compound  case  functional  remark  largest free energy barrier at 25 °C measured from the reactants or any preceding minimum [kJ mol⁻¹]
aqueous Si-N scission of Si(NHSiH3)2F-NHSiH3 (SiN cluster model) by 2 HF  3 further explicit waters, etchant at 1 mol/L, its parts already together, an alternative to the lowest path found, associative path  ωB97M-V/C-PCM//B3LYP-D4  this method missed its lab check; ωB97M-V's Si-N barriers are far below those from measured etch rates  67.0